## uncharged aqueous species [Cu(C4H5NO4)(H2O)2], square pyramidal, doublet, ligand bound by 1 amine N and 2 carboxyl O; ligand, in any protonation state: L-aspartate
B3LYP-D4/C-PCM with no outer waters results
O–H bond length for the most positively charged H: 0.972 Å
zero-point energy: 395.4 kJ/mol
copper coordination number (CN): 5

## aqueous [Ce(C2H6O7P2)(H2O)6]⁺, capped square antiprismatic, doublet, ligand bound by 1 alcohol OH and 2 phosphoryl O, protonated at coordinated alcohol O and phosphoryl O ×2; ligand, in any protonation state: 1-hydroxyethane-1,1-diphosphonate
B3LYP-D4/C-PCM with no outer waters results
O–H bond length for the most positively charged H: 0.973 Å
zero-point energy: 655.9 kJ/mol
cerium coordination number (CN): 9

## aqueous [Mo(C2H4NO2)(H2O)4]²⁺, octahedral, quartet, ligand bound by 1 amine N and 1 carboxyl O; ligand, in any protonation state: glycinate
B3LYP-D4/C-PCM with no outer waters results
O–H bond length for the most positively charged H: 0.973 Å
zero-point energy: 445.5 kJ/mol
molybdenum coordination number (CN): 6

## [VO(C6H5O7)(H2O)2]⁻ anion in water, distorted octahedral, doublet, ligand bound by 1 alcohol O and 2 carboxyl O, protonated at carboxyl O; ligand, in any protonation state: citrate
B3LYP-D4/C-PCM with no outer waters results
O–H bond length for the most positively charged H: 0.971 Å
zero-point energy: 450.1 kJ/mol
vanadium coordination number (CN): 6

## [WOF(OH)3]⁻ anion in water, distorted trigonal bipyramidal, doublet
B3LYP-D4/C-PCM with no outer waters results
O–H bond length for the most positively charged H: 0.970 Å
zero-point energy: 116.8 kJ/mol
tungsten coordination number (CN): 5

## aqueous [Ru(NO3)(OH)3(H2O)2], octahedral, triplet, ligand bound by 1 O; ligand, in any protonation state: nitrate
B3LYP-D4/C-PCM with no outer waters results
O–H bond length for the most positively charged H: 0.973 Å
zero-point energy: 282.3 kJ/mol
ruthenium coordination number (CN): 6

## aqueous [Bi(C2H3O2)(OH)(H2O)4]⁺, pentagonal pyramidal, singlet, ligand bound by 1 carboxyl O; ligand, in any protonation state: acetate
B3LYP-D4/C-PCM with no outer waters results
O–H bond length for the most positively charged H: 0.972 Å
zero-point energy: 417.4 kJ/mol
bismuth coordination number (CN): 6

## [SrBr(H2O)6]⁺(aq), pentagonal bipyramidal, S = 0
B3LYP-D4/C-PCM with no outer waters results
O–H bond length for the most positively charged H: 0.970 Å
zero-point energy: 366.8 kJ/mol
strontium coordination number (CN): 7